First-principles data

At the LAK level, a sheet of Al5GaSe6 (remark: doubtful: it includes the strain energy of another functional's geometry) shows an energy of mixing from GaSe and AlSe as such sheets of -4.517 meV/atom.